DFT results

## alpha-Al2O3 (space group R-3c), Ca on Al's site next to N on O's site, in its lowest form at each charge
HSE results
remark: the pair may not be bound; the supercell may bias an open shell's anisotropy; not checked against measurements
CTL (-1/-2) referenced to the valence band edge, cell volume changed hydrostatically by -1.5%: 4.215 eV
CTL (-1/-2) referenced to the valence band edge, cell volume changed hydrostatically by +1.5%: 4.116 eV
ε(-1/-2) − E_VBM at -2% biaxial (001) strain: 4.246 eV
ε(-1/-2) − E_VBM at +2% biaxial (001) strain: 3.882 eV
thermodynamic transition level (-1/-2) relative to the valence band maximum, uniaxial stress along [100] giving -1% strain, energetically preferred orientation: 4.174 eV
thermodynamic transition level (-1/-2) relative to the valence band maximum, uniaxial stress along [100] giving +1% strain, energetically preferred orientation: 4.111 eV

## 4H-SiC (space group P63mc), Al on Si's site next to vanadium (V, which isn't a vacancy) on Si's site, in its lowest form at each charge
HSE results
remark: the pair may not be bound; not checked against measurements
CTL (-1/-2) referenced to the valence band edge, cell volume changed hydrostatically by -1.5%: 2.642 eV
CTL (-1/-2) referenced to the valence band edge, cell volume changed hydrostatically by +1.5%: 2.521 eV
ε(-1/-2) − E_VBM at -2% biaxial (001) strain: 2.658 eV
ε(-1/-2) − E_VBM at +2% biaxial (001) strain: 2.333 eV
thermodynamic transition level (-1/-2) relative to the valence band maximum, uniaxial stress along [100] giving -1% strain, energetically preferred orientation: 2.553 eV
thermodynamic transition level (-1/-2) relative to the valence band maximum, uniaxial stress along [100] giving +1% strain, energetically preferred orientation: 2.518 eV

## HfZrO4 (space group Pc, #7), La-F pair (La_{Hf}–F_{O}), ordered alloy, ground-state structure in each charge state
HSE results
remark: the supercell may bias an open shell's anisotropy; its two charges lie on unlike sites or axes; not checked against measurements
CTL (0/-1) referenced to the valence band edge, cell volume changed hydrostatically by -1.5%: 5.335 eV
CTL (0/-1) referenced to the valence band edge, cell volume changed hydrostatically by +1.5%: 5.233 eV
ε(0/-1) − E_VBM at +2% biaxial (001) strain: 5.244 eV
(0/-1) charge transition level above the VBM at -1% strain under uniaxial stress along [100]: 5.253 eV

## diamond (C), C-Sn pair (C_{i}–Sn_{C}), energetically preferred configuration in each charge state
HSE results
remark: depends on the cell's size; the spin is unsure
CTL (+1/0) referenced to the valence band edge, cell volume changed hydrostatically by -1.5%: 1.157 eV
CTL (+1/0) referenced to the valence band edge, cell volume changed hydrostatically by +1.5%: 1.108 eV
E_v-referenced +1/0 charge-state transition energy at -2% biaxial strain in the (001) plane, most favourable orientation: 0.921 eV
E_v-referenced +1/0 charge-state transition energy at +2% biaxial strain in the (001) plane, most favourable orientation: 0.787 eV
thermodynamic transition level (+1/0) relative to the valence band maximum, uniaxial stress along [110] giving -1% strain, energetically preferred orientation: 1.052 eV
thermodynamic transition level (+1/0) relative to the valence band maximum, uniaxial stress along [110] giving +1% strain, energetically preferred orientation: 1.086 eV

## w-AlN, Ca-Be pair (Ca_{Al}–Be_{Al}), energetically preferred configuration in each charge state
HSE results
remark: not checked against measurements
CTL (0/-1) referenced to the valence band edge, cell volume changed hydrostatically by -1.5%: 1.052 eV
CTL (0/-1) referenced to the valence band edge, cell volume changed hydrostatically by +1.5%: 1.009 eV
ε(0/-1) − E_VBM at -2% biaxial (001) strain: 1.385 eV
ε(0/-1) − E_VBM at +2% biaxial (001) strain: 0.742 eV
thermodynamic transition level (0/-1) relative to the valence band maximum, uniaxial stress along [100] giving -1% strain, energetically preferred orientation: 1.174 eV
thermodynamic transition level (0/-1) relative to the valence band maximum, uniaxial stress along [100] giving +1% strain, energetically preferred orientation: 1.020 eV